{"formula": "W₆Ag", "sg": "C2/m", "case": "(001) slab, 10.5 Å thin film", "xc": "DFT-HSE06", "calculated Eg [eV]": 0.0}